Calculated properties

Formula & Space group & Case & Theory & Surface energy [J/m2] \\
\hline
PaN2 & Fm-3m & (331) surface & r2SCAN+rVV10 & 0.48 \\